AlAg4La5 (space group P4/mmm) was studied in HSE (remark: doubtful: it includes the strain energy of another functional's geometry), where its formation energy equals -0.32 eV per atom.
Within MACE-MPA-0 (machine-learned potential), AuAgNi2In (space group R3m) is found to have an elastic constant C44 of 29.20 GPa, a Poisson's ratio (Hill average) of 0.391, a longitudinal speed of sound in a polycrystal of 3.454 km/s, a transverse speed of sound in a polycrystal of 1.460 km/s and an elastic Debye temperature of 194.0 K.
CaMnZnF6 (space group P312) was studied in HSE, where its density equals 3.686 g/cm³, its mean distance to the nearest neighbour equals 2.087 Å, its lattice constant a equals 5.407 Å, its lattice constant c equals 4.882 Å and its mean distance from the Ca site to its 6 nearest neighbours equals 2.300 Å.
tungsten ditelluride (WTe2) (space group P-6m2) ((0001) biaxial strain, ε = -0.5%) was studied in r2SCAN+rVV10, where its energy relative to the unstrained cell equals 0.651 meV/atom and its mean in-plane stress, positive in tension equals -0.772 GPa.